Simulation summary

* Ge-Si bond oxidation by H2O2 + HF in water (SiGe, cluster model Ge(SiH3)3-SiH3), nonconcerted oxidation, 3 additional explicit H₂O, 1 M preformed etchant complex: ωB97M-V/SMD//B3LYP-D4 (remark: this method missed its lab check; ωB97M-V's barriers for Ge and SiGe are far above those from measured etch rates) contribution of the gas-phase electronic energy to Δ‡G at T = 25 °C 103.4 kJ/mol, implicit-solvent correction to the activation free energy at 25 °C -33.5 kJ/mol, ΔZPE‡ at 25 °C -3.7 kJ/mol, thermal contribution to the activation enthalpy (excluding zero-point energy) at 25 °C 0.7 kJ/mol, −TΔS‡ at 25 °C 51.6 kJ/mol
* cleavage of the Si–N bond in the silicon nitride model cluster Si(OH)3-NHSi(OH)3 by aqueous HF2⁻ in the presence of NH4⁺, explicit solvation by 3 extra waters, 1 molar etchant in preassociated form, associative channel: ωB97M-V/SMD//B3LYP-D4 (remark: this method missed its lab check; ωB97M-V's Si-N barriers are far below those from measured etch rates) contribution of the gas-phase electronic energy to Δ‡G at T = 25 °C -75.5 kJ/mol, implicit-solvent correction to the activation free energy at 25 °C 41.6 kJ/mol, ΔZPE‡ at 25 °C 19.2 kJ/mol, thermal contribution to the activation enthalpy (excluding zero-point energy) at 25 °C -6.9 kJ/mol, −TΔS‡ at 25 °C 70.3 kJ/mol
* attack of HF2⁻(aq) that breaks the Ga–O bond of Ga(OH)2(H2O)-OSi(OH)3 (a cluster representing gallium silicate), microsolvated by 3 extra waters, 1 mol/L etchant, metal binds the entering ligand first: ωB97M-V/SMD//B3LYP-D4 (remark: this method missed its lab check; the metal has fewer neighbors than in many solids, so may react far more easily than its film; the metal may hold too few waters; ωB97M-V's barriers on metals are below measured ones; forms with a further bridge, which can be much lower, were left out) contribution of the gas-phase electronic energy to Δ‡G at T = 25 °C 95.2 kJ/mol, implicit-solvent correction to the activation free energy at 25 °C -60.9 kJ/mol, ΔZPE‡ at 25 °C -1.2 kJ/mol, thermal contribution to the activation enthalpy (excluding zero-point energy) at 25 °C -1.0 kJ/mol, −TΔS‡ at 25 °C 1.9 kJ/mol
* Si cluster model SiH2(SiH3)-H undergoing Si-H oxidation by H2SO5 in water, 3 extra waters included explicitly, relative to the preassociated etchant at 1 M, single-step oxidation path: ωB97M-V/SMD//B3LYP-D4 (remark: this method missed its lab check; B3LYP-D4 and ωB97M-V disagree, so the saddle may be misplaced; probably too high, as this functional overestimates saddles with a long O-O bond) contribution of the gas-phase electronic energy to Δ‡G at T = 25 °C 107.6 kJ/mol, implicit-solvent correction to the activation free energy at 25 °C 2.7 kJ/mol, ΔZPE‡ at 25 °C -8.8 kJ/mol, thermal contribution to the activation enthalpy (excluding zero-point energy) at 25 °C 4.9 kJ/mol, −TΔS‡ at 25 °C 36.6 kJ/mol
* Si–Si backbond rupture by NH2O⁻ in an aqueous medium at a Si(100) site modeled as Si(OH)2-Si on an edge of a Si10 cage with H termination, with 3 extra explicit water molecules and 1 M etchant, via an associative route: ωB97M-V/SMD//B3LYP-D4 (remark: this method missed its lab check) contribution of the gas-phase electronic energy to Δ‡G at T = 25 °C 14.8 kJ/mol, implicit-solvent correction to the activation free energy at 25 °C 23.6 kJ/mol, ΔZPE‡ at 25 °C -1.0 kJ/mol, thermal contribution to the activation enthalpy (excluding zero-point energy) at 25 °C -4.4 kJ/mol, −TΔS‡ at 25 °C 10.6 kJ/mol
* oxidative attack of HO2⁻ on the Si–Si bond of the Si(OH)3–Si(SiH3)3 cluster model of Si in water, multistep oxidation in 1 M etchant with 3 extra explicit solvent waters: ωB97M-V/SMD//B3LYP-D4 (remark: this method missed its lab check) contribution of the gas-phase electronic energy to Δ‡G at T = 25 °C 22.5 kJ/mol, implicit-solvent correction to the activation free energy at 25 °C 10.2 kJ/mol, ΔZPE‡ at 25 °C 1.0 kJ/mol, thermal contribution to the activation enthalpy (excluding zero-point energy) at 25 °C -4.1 kJ/mol, −TΔS‡ at 25 °C 10.9 kJ/mol
* Si-O bond breaking by HF2⁻(aq) in SiO2 modeled as a SiF3-OSi(OH)3 cluster, with 2 extra explicit water molecules and 1 M etchant, via an associative route: ωB97M-V/SMD//B3LYP-D4 (remark: this method missed its lab check) contribution of the gas-phase electronic energy to Δ‡G at T = 25 °C 107.3 kJ/mol, implicit-solvent correction to the activation free energy at 25 °C -84.8 kJ/mol, ΔZPE‡ at 25 °C -1.0 kJ/mol, thermal contribution to the activation enthalpy (excluding zero-point energy) at 25 °C -3.1 kJ/mol, −TΔS‡ at 25 °C 7.3 kJ/mol
* Ge-O bond breaking by OH⁻(aq) in GeO2 modeled as a Ge(OH)3-OGe(OH)3 cluster, with 1 more explicit water and 1 M etchant, adduct-forming associative path: ωB97M-V/SMD//B3LYP-D4 (remark: this method missed its lab check; with so few waters the barrier may be far off) contribution of the gas-phase electronic energy to Δ‡G at T = 25 °C 56.3 kJ/mol, implicit-solvent correction to the activation free energy at 25 °C -12.9 kJ/mol, ΔZPE‡ at 25 °C -3.8 kJ/mol, thermal contribution to the activation enthalpy (excluding zero-point energy) at 25 °C -0.3 kJ/mol, −TΔS‡ at 25 °C -2.2 kJ/mol
* the aqueous cleavage of the Si-O bond of Si(OH)3-OSi(OH)3 (a cluster model of SiO2) by HF, 1 further explicit water, etchant at 1 mol/L, associative path: ωB97M-V/SMD//B3LYP-D4 (remark: this method missed its lab check) contribution of the gas-phase electronic energy to Δ‡G at T = 25 °C -18.7 kJ/mol, implicit-solvent correction to the activation free energy at 25 °C 26.3 kJ/mol, ΔZPE‡ at 25 °C 8.9 kJ/mol, thermal contribution to the activation enthalpy (excluding zero-point energy) at 25 °C -4.4 kJ/mol, −TΔS‡ at 25 °C 53.9 kJ/mol
* the aqueous cleavage of the Si-C bond of SiF3-CH2Si(OH)3 (a cluster model of SiC or SiCO) by water, 3 further explicit waters, in pure water, associative path: ωB97M-V/SMD//B3LYP-D4 (remark: this method missed its lab check) contribution of the gas-phase electronic energy to Δ‡G at T = 25 °C 146.0 kJ/mol, implicit-solvent correction to the activation free energy at 25 °C -38.9 kJ/mol, ΔZPE‡ at 25 °C -0.6 kJ/mol, thermal contribution to the activation enthalpy (excluding zero-point energy) at 25 °C -2.0 kJ/mol, −TΔS‡ at 25 °C 50.2 kJ/mol
* aqueous cleavage of the Si-O bond of Si(OH)2-O in the ring Si(OH)2O(SiH2O)2 (a cluster model of strained SiO2) by two HF, explicit solvation by 3 extra waters, 1 molar etchant in preassociated form, associative channel: ωB97M-V/SMD//B3LYP-D4 (remark: this method missed its lab check) contribution of the gas-phase electronic energy to Δ‡G at T = 25 °C -1.5 kJ/mol, implicit-solvent correction to the activation free energy at 25 °C -10.0 kJ/mol, ΔZPE‡ at 25 °C 5.0 kJ/mol, thermal contribution to the activation enthalpy (excluding zero-point energy) at 25 °C -3.6 kJ/mol, −TΔS‡ at 25 °C 63.5 kJ/mol
* Si-H cleavage by OH⁻(aq) in Si(SiH3)3-H (cluster model for Si), etchant at 1 mol/L, no additional explicit waters, associative path: ωB97M-V/SMD//B3LYP-D4 (remark: this method missed its lab check; with so few waters the barrier may be far off) contribution of the gas-phase electronic energy to Δ‡G at T = 25 °C 71.2 kJ/mol, implicit-solvent correction to the activation free energy at 25 °C -19.1 kJ/mol, ΔZPE‡ at 25 °C -7.8 kJ/mol, thermal contribution to the activation enthalpy (excluding zero-point energy) at 25 °C -1.8 kJ/mol, −TΔS‡ at 25 °C 3.5 kJ/mol
* the aqueous cleavage of the In-As bond of InCl2(H2O)-AsH2 (a cluster model of InAs) by H3PO4, 3 further explicit waters, etchant at 1 mol/L, a path on which the metal first binds the new group: ωB97M-V/SMD//B3LYP-D4 (remark: this method missed its lab check; the metal has fewer neighbors than in many solids, so may react far more easily than its film; the metal may hold too few waters; ωB97M-V's barriers on metals are below measured ones) contribution of the gas-phase electronic energy to Δ‡G at T = 25 °C 118.7 kJ/mol, implicit-solvent correction to the activation free energy at 25 °C -46.0 kJ/mol, ΔZPE‡ at 25 °C -7.3 kJ/mol, thermal contribution to the activation enthalpy (excluding zero-point energy) at 25 °C -1.2 kJ/mol, −TΔS‡ at 25 °C 3.9 kJ/mol
* aqueous-phase oxidation by peroxyacetic acid of the Si-Si bond in silicon modeled as a Si(OH)3-Si(SiH3)3 cluster, multistep oxidation in 1 M etchant with 3 extra explicit solvent waters: ωB97M-V/SMD//B3LYP-D4 (remark: this method missed its lab check) contribution of the gas-phase electronic energy to Δ‡G at T = 25 °C 17.4 kJ/mol, implicit-solvent correction to the activation free energy at 25 °C -13.6 kJ/mol, ΔZPE‡ at 25 °C 5.4 kJ/mol, thermal contribution to the activation enthalpy (excluding zero-point energy) at 25 °C -2.6 kJ/mol, −TΔS‡ at 25 °C 61.8 kJ/mol
* the aqueous cleavage of the Si-C bond of SiF3-C2H5 (a cluster model of a low-k film, as made or after a plasma) by F⁻, 3 further explicit waters, etchant at 1 mol/L, associative path: ωB97M-V/SMD//B3LYP-D4 (remark: this method missed its lab check) contribution of the gas-phase electronic energy to Δ‡G at T = 25 °C 136.2 kJ/mol, implicit-solvent correction to the activation free energy at 25 °C -10.4 kJ/mol, ΔZPE‡ at 25 °C -7.3 kJ/mol, thermal contribution to the activation enthalpy (excluding zero-point energy) at 25 °C -5.4 kJ/mol, −TΔS‡ at 25 °C 13.6 kJ/mol
* HF-induced splitting of ScCl2(H2O)-OSc(OH)2(H2O) (Sc2O3 model cluster) at its Sc–O bond under aqueous conditions, microsolvated by 3 extra waters, 1 mol/L etchant, metal binds the entering ligand first: ωB97M-V/SMD//B3LYP-D4 (remark: this method missed its lab check; the metal has fewer neighbors than in many solids, so may react far more easily than its film; the metal may hold too few waters; ωB97M-V's barriers on metals are below measured ones; forms with a further bridge, which can be much lower, were left out) contribution of the gas-phase electronic energy to Δ‡G at T = 25 °C -47.7 kJ/mol, implicit-solvent correction to the activation free energy at 25 °C 106.4 kJ/mol, ΔZPE‡ at 25 °C -2.9 kJ/mol, thermal contribution to the activation enthalpy (excluding zero-point energy) at 25 °C -2.2 kJ/mol, −TΔS‡ at 25 °C 3.7 kJ/mol
* the aqueous cleavage of the Si-O bond of SiF3-OHf(OH)3 (a cluster model of a silicate of Hf) by water, 3 further explicit waters, in pure water, associative path: ωB97M-V/SMD//B3LYP-D4 (remark: this method missed its lab check; the metal has fewer neighbors than in many solids, so may react far more easily than its film; the metal may hold too few waters; forms with a further bridge, which can be much lower, were left out) contribution of the gas-phase electronic energy to Δ‡G at T = 25 °C 30.6 kJ/mol, implicit-solvent correction to the activation free energy at 25 °C 12.6 kJ/mol, ΔZPE‡ at 25 °C -1.4 kJ/mol, thermal contribution to the activation enthalpy (excluding zero-point energy) at 25 °C -2.9 kJ/mol, −TΔS‡ at 25 °C 6.2 kJ/mol
* the aqueous cleavage of the Si-O bond of Si(CH2CH2CF3)(OH)2-OSiH3 (a cluster model of a low-k film or a silane's monolayer) by acid hydrolysis with H3O⁺, 3 further explicit waters, etchant at 1 mol/L, associative path: ωB97M-V/SMD//B3LYP-D4 (remark: this method missed its lab check; probably too high, as the hydronium must stay beside the bond) contribution of the gas-phase electronic energy to Δ‡G at T = 25 °C 10.5 kJ/mol, implicit-solvent correction to the activation free energy at 25 °C 12.8 kJ/mol, ΔZPE‡ at 25 °C 8.6 kJ/mol, thermal contribution to the activation enthalpy (excluding zero-point energy) at 25 °C -6.6 kJ/mol, −TΔS‡ at 25 °C 71.9 kJ/mol
* wet-etch step in which HF and H3O⁺ in water jointly break the Si-Ge bond of the SiGe cluster model SiH3-GeH3, reactants plus 3 explicit H2O, preformed etchant complex conc. 1 M, direct non-adduct route: ωB97M-V/SMD//B3LYP-D4 (remark: this method missed its lab check; ωB97M-V's barriers for Ge and SiGe are far above those from measured etch rates) contribution of the gas-phase electronic energy to Δ‡G at T = 25 °C 187.1 kJ/mol, implicit-solvent correction to the activation free energy at 25 °C -123.6 kJ/mol, ΔZPE‡ at 25 °C 9.5 kJ/mol, thermal contribution to the activation enthalpy (excluding zero-point energy) at 25 °C 1.5 kJ/mol, −TΔS‡ at 25 °C 44.0 kJ/mol
* the aqueous cleavage of the Si-O bond of SiF2-O in the ring SiF2O(SiH2O) (a cluster model of strained SiO2) by H3PO4, 3 further explicit waters, etchant at 1 mol/L, associative path: ωB97M-V/SMD//B3LYP-D4 (remark: this method missed its lab check) contribution of the gas-phase electronic energy to Δ‡G at T = 25 °C 85.8 kJ/mol, implicit-solvent correction to the activation free energy at 25 °C -46.2 kJ/mol, ΔZPE‡ at 25 °C 0.7 kJ/mol, thermal contribution to the activation enthalpy (excluding zero-point energy) at 25 °C -1.0 kJ/mol, −TΔS‡ at 25 °C 2.9 kJ/mol
* aqueous cleavage of the Ga-O bond of Ga(OH)2(H2O)-OZn(OH)(H2O)2 (a cluster model of an oxide of In, Ga, Zn or Sn, such as IGZO or ITO) by acid hydrolysis with H3O⁺, hydrolysis reaction, 3 additional explicit waters, etchant concentration 1 mol/L: ωB97M-V/SMD//B3LYP-D4 (remark: this method missed its lab check; the metal has fewer neighbors than in many solids, so may react far more easily than its film; the metal may hold too few waters; ωB97M-V's barriers on metals are below measured ones; forms with a further bridge, which can be much lower, were left out) contribution of the gas-phase electronic energy to Δ‡G at T = 25 °C 40.8 kJ/mol, implicit-solvent correction to the activation free energy at 25 °C 27.4 kJ/mol, ΔZPE‡ at 25 °C -3.9 kJ/mol, thermal contribution to the activation enthalpy (excluding zero-point energy) at 25 °C -2.0 kJ/mol, −TΔS‡ at 25 °C 4.2 kJ/mol
* water-only wet step that hydrolyses the Si-O bond of Si(CH2Cl)(CH3)2-OSiH3 (silylated oxide or low-k film cluster model), neat H₂O, associative path, 3 added explicit H₂O: ωB97M-V/SMD//B3LYP-D4 (remark: this method missed its lab check) contribution of the gas-phase electronic energy to Δ‡G at T = 25 °C 83.5 kJ/mol, implicit-solvent correction to the activation free energy at 25 °C 1.0 kJ/mol, ΔZPE‡ at 25 °C -0.7 kJ/mol, thermal contribution to the activation enthalpy (excluding zero-point energy) at 25 °C -4.5 kJ/mol, −TΔS‡ at 25 °C 54.8 kJ/mol
* Ge-O bond breaking by HF2⁻(aq) in GeO2 modeled as a Ge(OH)3-OGe(OH)3 cluster, with 4 extra explicit water molecules and 1 M etchant, via an associative route: ωB97M-V/SMD//B3LYP-D4 (remark: this method missed its lab check) contribution of the gas-phase electronic energy to Δ‡G at T = 25 °C -130.0 kJ/mol, implicit-solvent correction to the activation free energy at 25 °C 72.1 kJ/mol, ΔZPE‡ at 25 °C 16.2 kJ/mol, thermal contribution to the activation enthalpy (excluding zero-point energy) at 25 °C -7.3 kJ/mol, −TΔS‡ at 25 °C 72.3 kJ/mol
* aqueous cleavage of the Ge-Ge bond of GeH2-Ge on an edge of a ten-atom cage cut from germanium and capped with H, as on a (100) face (a cluster model of germanium) by HF2⁻, with 3 extra water molecules treated explicitly, 1 mol L⁻¹ etchant, direct pathway involving no adduct: ωB97M-V/SMD//B3LYP-D4 (remark: this method missed its lab check; rough, as its top isn't a saddle; ωB97M-V's barriers for Ge and SiGe are far above those from measured etch rates) contribution of the gas-phase electronic energy to Δ‡G at T = 25 °C -30.6 kJ/mol, implicit-solvent correction to the activation free energy at 25 °C 111.0 kJ/mol, ΔZPE‡ at 25 °C 6.1 kJ/mol, thermal contribution to the activation enthalpy (excluding zero-point energy) at 25 °C 2.2 kJ/mol, −TΔS‡ at 25 °C 50.3 kJ/mol
* aqueous-phase silicon–nitrogen bond hydrolysis assisted by H2SO4 in silicon nitride modeled as the Si(NHSiH3)2F-NHSiH3 cluster, explicit solvation by 3 extra waters, 1 molar etchant in preassociated form, associative channel: ωB97M-V/SMD//B3LYP-D4 (remark: this method missed its lab check; another of the molecules may react from a side branch more easily; ωB97M-V's Si-N barriers are far below those from measured etch rates) contribution of the gas-phase electronic energy to Δ‡G at T = 25 °C -22.7 kJ/mol, implicit-solvent correction to the activation free energy at 25 °C 48.7 kJ/mol, ΔZPE‡ at 25 °C 1.7 kJ/mol, thermal contribution to the activation enthalpy (excluding zero-point energy) at 25 °C -6.5 kJ/mol, −TΔS‡ at 25 °C 13.5 kJ/mol
* Si–N bond cleavage by aqueous H2PO4⁻ in the silicon nitride cluster model Si(OH)F2-NHSiH3, with 3 extra explicit water molecules and 1 M etchant, via an associative route: ωB97M-V/SMD//B3LYP-D4 (remark: this method missed its lab check; ωB97M-V's Si-N barriers are far below those from measured etch rates) contribution of the gas-phase electronic energy to Δ‡G at T = 25 °C 11.5 kJ/mol, implicit-solvent correction to the activation free energy at 25 °C 13.5 kJ/mol, ΔZPE‡ at 25 °C -6.1 kJ/mol, thermal contribution to the activation enthalpy (excluding zero-point energy) at 25 °C -2.9 kJ/mol, −TΔS‡ at 25 °C 5.9 kJ/mol
* Si-Ge bond breaking by HF2⁻(aq) in SiGe modeled as a SiH2(GeH3)-GeH3 cluster, with 6 extra explicit water molecules and 1 M etchant, via an associative route: ωB97M-V/SMD//B3LYP-D4 (remark: this method missed its lab check; rough, as its top isn't a saddle; ωB97M-V's barriers for Ge and SiGe are far above those from measured etch rates) contribution of the gas-phase electronic energy to Δ‡G at T = 25 °C 62.2 kJ/mol, implicit-solvent correction to the activation free energy at 25 °C -11.8 kJ/mol, ΔZPE‡ at 25 °C -6.7 kJ/mol, thermal contribution to the activation enthalpy (excluding zero-point energy) at 25 °C 5.9 kJ/mol, −TΔS‡ at 25 °C 37.1 kJ/mol
* HF-induced splitting of WO2(OH)-OWO2OH (WO3 model cluster) at its W–O bond under aqueous conditions, microsolvated by 2 extra waters, 1 mol/L etchant, metal binds the entering ligand first: ωB97M-V/SMD//B3LYP-D4 (remark: this method missed its lab check; a lower path may exist; rough, as its top isn't a saddle; the metal has fewer neighbors than in many solids, so may react far more easily than its film; the metal may hold too few waters; ωB97M-V's barriers on metals are below measured ones; forms with a further bridge, which can be much lower, were left out) contribution of the gas-phase electronic energy to Δ‡G at T = 25 °C 14.1 kJ/mol, implicit-solvent correction to the activation free energy at 25 °C 30.7 kJ/mol, ΔZPE‡ at 25 °C -2.8 kJ/mol, thermal contribution to the activation enthalpy (excluding zero-point energy) at 25 °C -2.8 kJ/mol, −TΔS‡ at 25 °C 6.9 kJ/mol
* reaction of the F⁻ anion with Ge(OH)F2–SiH3 (model compound for SiGe) that cleaves the Ge–Si linkage in water, with 3 extra explicit water molecules and 1 M etchant, via an associative route: ωB97M-V/SMD//B3LYP-D4 (remark: this method missed its lab check; ωB97M-V's barriers for Ge and SiGe are far above those from measured etch rates) contribution of the gas-phase electronic energy to Δ‡G at T = 25 °C 183.5 kJ/mol, implicit-solvent correction to the activation free energy at 25 °C -21.3 kJ/mol, ΔZPE‡ at 25 °C -11.9 kJ/mol, thermal contribution to the activation enthalpy (excluding zero-point energy) at 25 °C -3.7 kJ/mol, −TΔS‡ at 25 °C 8.1 kJ/mol
* HF2⁻-induced rupture of the Ge–Ge bond in the model germanium cluster Ge(GeH3)3-GeH3 in water with NH4⁺ present, reactants plus 3 explicit H2O, preformed etchant complex conc. 1 M, direct non-adduct route: ωB97M-V/SMD//B3LYP-D4 (remark: this method missed its lab check; ωB97M-V's barriers for Ge and SiGe are far above those from measured etch rates) contribution of the gas-phase electronic energy to Δ‡G at T = 25 °C 122.2 kJ/mol, implicit-solvent correction to the activation free energy at 25 °C -9.8 kJ/mol, ΔZPE‡ at 25 °C 1.3 kJ/mol, thermal contribution to the activation enthalpy (excluding zero-point energy) at 25 °C 3.3 kJ/mol, −TΔS‡ at 25 °C 50.0 kJ/mol
* H3PO4-mediated aqueous cleavage of the Hf-O bond, doped/mixed HfO2 cluster model Hf(OH)3-OAl(OH)2(H2O), microsolvated by 3 extra waters, 1 mol/L etchant, metal binds the entering ligand first: ωB97M-V/SMD//B3LYP-D4 (remark: this method missed its lab check; the metal has fewer neighbors than in many solids, so may react far more easily than its film; the metal may hold too few waters; ωB97M-V's barriers on metals are below measured ones; forms with a further bridge, which can be much lower, were left out) contribution of the gas-phase electronic energy to Δ‡G at T = 25 °C 16.6 kJ/mol, implicit-solvent correction to the activation free energy at 25 °C 24.8 kJ/mol, ΔZPE‡ at 25 °C -2.3 kJ/mol, −TΔS‡ at 25 °C 4.6 kJ/mol
* the aqueous oxidation of the Ge-H bond of GeH2(SiH3)-H (a cluster model of SiGe) by peracetic acid with HF, 3 further explicit waters, etchant at 1 mol/L, its parts already together, one-step oxidation: ωB97M-V/SMD//B3LYP-D4 (remark: this method missed its lab check; B3LYP-D4 and ωB97M-V disagree, so the saddle may be misplaced; probably too high, as this functional overestimates saddles with a long O-O bond; ωB97M-V's barriers for Ge and SiGe are far above those from measured etch rates) contribution of the gas-phase electronic energy to Δ‡G at T = 25 °C 93.6 kJ/mol, implicit-solvent correction to the activation free energy at 25 °C 2.0 kJ/mol, ΔZPE‡ at 25 °C -6.8 kJ/mol, thermal contribution to the activation enthalpy (excluding zero-point energy) at 25 °C 3.7 kJ/mol, −TΔS‡ at 25 °C 38.2 kJ/mol